Simulation summary

Q: What does DFT-LDA give for TaSi₄C₅ in P3m1, no. 156?
A: The density of states within about 0.2 eV of the Fermi level is 0.279 states/eV per atom.